With GGA-PBEsol, we obtain for ScCr2Ge2 (I4/mmm) a volume per atom of 15.6 Å³/atom.

Calculations on ordered Si0.4Ge0.6 (R3m) with GFN1-xTB (tight binding) yield a volume per atom of 23.4 Å³/atom.